## NbAuMnS4 [No. 74]
r2SCAN+rVV10 results
largest atomic magnetic moment: 3.97 μB
net magnetization: 0.00 T
Fermi-level spin polarization magnitude: 0.00 %
magnetic energy difference ΔE = E_other − E_FM (lowest-energy other order): -4 meV per magnetic atom

## SnIn3Fe3CoO12 [No. 146]
r2SCAN+U results
largest atomic magnetic moment: 3.96 μB
net magnetization: 0.10 T
magnetic energy difference ΔE = E_other − E_FM (lowest-energy other order): -118 meV per magnetic atom

## Co4CrTi3GeSi3 [No. 6]
DFT-r2SCAN results
largest atomic magnetic moment: 2.74 μB
net magnetization: 0.00 T
Fermi-level spin polarization magnitude: 96 %
magnetic energy difference ΔE = E_other − E_FM (lowest-energy other order): 12 meV per magnetic atom

## ZnPd2Mn3 [No. 12]
DFT-r2SCAN results
largest atomic magnetic moment: 4.08 μB
net magnetization: 0.00 T
Fermi-level spin polarization magnitude: 0.00 %
magnetic energy difference ΔE = E_other − E_FM (lowest-energy other order): -28 meV per magnetic atom

## Cu3K2O4 [No. 12]
r2SCANh results
largest atomic magnetic moment: 0.65 μB
net magnetization: 0.00 T
magnetic energy difference ΔE = E_other − E_FM (lowest-energy other order): -10 meV per magnetic atom

## NaBiCuTaO6 [R3]
DFT-HSE06 results
largest atomic magnetic moment: 1.13 μB
net magnetization: 0.00 T
magnetic energy difference ΔE = E_other − E_FM (lowest-energy other order): -17 meV per magnetic atom

## ScCo2Sr2N3 [No. 12]
DFT-r2SCAN results
largest atomic magnetic moment: 1.49 μB
net magnetization: 0.00 T
magnetic energy difference ΔE = E_other − E_FM (lowest-energy other order): -175 meV per magnetic atom

## VSi2B2O8 [No. 147]
r2SCAN+U results
largest atomic magnetic moment: 2.37 μB
net magnetization: 0.00 T
magnetic energy difference ΔE = E_other − E_FM (lowest-energy other order): -2 meV per magnetic atom